Computed values

Formula  Case  Theory  Remark  Thermochemical threshold at 0 K [eV]
electron-induced loss of a singly charged chlorine cation from gas-phase ZrHCl2 leaving neutral ZrHCl and 2 free electrons  -  PBE0-D3(BJ)//ωB97X-D3(BJ)  not checked against measurements  18.24
Mo–I bond scission on electron attachment to gas-phase MoI giving Mo⁻ and neutral I  -  B2GP-PLYP-D3(BJ)//ωB97X-D3(BJ)  not checked against measurements; includes a large, rough spin-orbit shift  2.17
gas-phase dissociative ionization e⁻ + Li(dmae) → Li + dmae⁺ (rearranged) + 2 e⁻  dmae: 2-dimethylaminoethoxo  PBE0-D3(BJ)//ωB97X-D3(BJ)  not checked against measurements  8.97
SiHI2⁺ formation from gas-phase SiH2I2 (e⁻ + SiH2I2 → SiHI2⁺ + H + 2e⁻)  -  PBE0-D3(BJ)//ωB97X-D3(BJ)  not checked against measurements  10.92
gas-phase dissociative attachment (e + Nb(OH)4 → OH + Nb(OH)3⁻)  -  PBE0-D3(BJ)//ωB97X-D3(BJ)  not checked against measurements  4.09
gas-phase dissociative ionization e⁻ + 1-C4F8 → CF2CFCF2CF2 + F⁺ + 2 e⁻  parent molecule: octafluoro-1-butene  B2GP-PLYP-D3(BJ)//ωB97X-D3(BJ)  this method's mean absolute error is over its lab check's limit  22.60
gas-phase dissociative electron attachment e⁻ + Si(nPr)F2 → SiF2⁻ + nPr  -  ωB97M-V//ωB97X-D3(BJ)  not checked against measurements  1.26
gas-phase dissociative electron attachment e⁻ + TeH(NEtMe) → TeH + NEtMe⁻  -  PBE0-D3(BJ)//ωB97X-D3(BJ)  not checked against measurements  1.08
the gas-phase ion-pair formation e⁻ + W(C6H6)(CO)2 → W(C6H6)(CO)⁻ + CO⁺ + e⁻  -  r²SCAN-D4//ωB97X-D3(BJ)  not checked against measurements; a ground state's spin is unsure  15.48
the gas-phase dissociative ionization e⁻ + PH2F → PHF + H⁺ + 2 e⁻  -  CCSD(T)//ωB97X-D3(BJ)  not checked against measurements  16.92
gas-phase dissociative ionization e⁻ + Si(tBu)F2 → Si(tBu)F + F⁺ + 2 e⁻  -  ωB97M-V//ωB97X-D3(BJ)  not checked against measurements  22.52
dissociative electron attachment to gas-phase CoCl2(OH2) yielding Cl⁻ and CoCl(OH2)  -  ωB97M-V//ωB97X-D3(BJ)  not checked against measurements  0.17
gas-phase DEA pathway from GaCl(OH) to the fragment anion OH⁻ and its neutral counterpart GaCl  -  ωB97M-V//ωB97X-D3(BJ)  not checked against measurements  0.27
electron-impact polar dissociation of Ni(C2H4) gas to Ni⁻ + C2H4⁺  -  PBE0-D3(BJ)//ωB97X-D3(BJ)  not checked against measurements  10.24
the gas-phase dissociative ionization e⁻ + TiCl2(NH3) → TiCl(NH3)⁺ + Cl + 2 e⁻  -  B2GP-PLYP-D3(BJ)//ωB97X-D3(BJ)  not checked against measurements  11.00
gas-phase dissociative electron attachment e⁻ + SiH3(SiMe3) → SiH2(SiMe3) + H⁻  -  CCSD(T)//ωB97X-D3(BJ)  not checked against measurements  3.02
gas-phase dissociative ionization e⁻ + HfH(iPr)3 → HfH(iPr)2 + iPr⁺ + 2 e⁻  -  B2GP-PLYP-D3(BJ)//ωB97X-D3(BJ)  not checked against measurements  10.58
gas-phase dissociative electron attachment e⁻ + Si(O)MeF → SiMeF⁻ + O  -  PBE0-D3(BJ)//ωB97X-D3(BJ)  not checked against measurements  5.60
electron-induced dipolar dissociation of gaseous HCHO into H⁻ and HCO⁺  -  CCSD(T)//ωB97X-D3(BJ)  not checked against measurements  11.13
gas-phase dissociative ionization e⁻ + ZrEtCl2 → ZrCl2 + C2H5⁺ + 2 e⁻  -  PBE0-D3(BJ)//ωB97X-D3(BJ)  not checked against measurements  11.10
gas-phase dissociative electron attachment e⁻ + GeH2(tBu) → GeH(tBu) + H⁻  -  PBE0-D3(BJ)//ωB97X-D3(BJ)  not checked against measurements  1.85
the gas-phase dissociative ionization e⁻ + RuFCl3 → RuCl3 + F⁺ + 2 e⁻  -  ωB97M-V//ωB97X-D3(BJ)  not checked against measurements; a ground state's spin is unsure  20.66
gas-phase dipolar dissociation e⁻ + AsO → As⁺ + O⁻ + e⁻  -  ωB97M-V//ωB97X-D3(BJ)  not checked against measurements; an atom's spin-orbit lowering may be too small  13.00
the gas-phase dissociative ionization e⁻ + WF(NH2) → W(NH2)⁺ + F + 2 e⁻  -  r²SCAN-D4//ωB97X-D3(BJ)  not checked against measurements; a ground state's spin is unsure  12.60
gas-phase dissociative electron attachment e⁻ + P(vinyl)2 → P(vinyl) + C2H3⁻  -  B2GP-PLYP-D3(BJ)//ωB97X-D3(BJ)  not checked against measurements  2.58
gas-phase electron-impact dissociative ionization e + Ir(PF3)4 → Ir(PF3)3⁺ + PF3 + 2e  -  PBE0-D3(BJ)//ωB97X-D3(BJ)  not checked against measurements  9.35
electron-induced loss of a singly charged fluorine cation from gas-phase C2H3F leaving neutral C2H3 and 2 free electrons  parent molecule: fluoroethylene  B2GP-PLYP-D3(BJ)//ωB97X-D3(BJ)  this method's mean absolute error is over its lab check's limit  22.62
gas-phase electron-impact dissociative ionization TiCl(NH2)2 + e⁻ → NH2⁺ + TiCl(NH2) + 2e⁻  -  CCSD(T)//ωB97X-D3(BJ)  not checked against measurements  15.31
dissociative electron attachment to gas-phase FeF(CO)3 yielding F⁻ and Fe(CO)3  -  ωB97M-V//ωB97X-D3(BJ)  not checked against measurements; a ground state's spin is unsure  1.34
dissociative electron attachment to gas-phase SiClBr2I yielding SiClBrI⁻ + Br  -  B2GP-PLYP-D3(BJ)//ωB97X-D3(BJ)  not checked against measurements  0.66
dissociative electron attachment to gas-phase CrOCl3 yielding CrCl3⁻ + O  -  ωB97M-V//ωB97X-D3(BJ)  not checked against measurements; unsure, as CCSD(T) disagrees  -0.31
gas-phase dissociative ionization e⁻ + AlBr3(PMe3) → AlBr2(PMe3)⁺ + Br + 2 e⁻  -  PBE0-D3(BJ)//ωB97X-D3(BJ)  not checked against measurements  10.13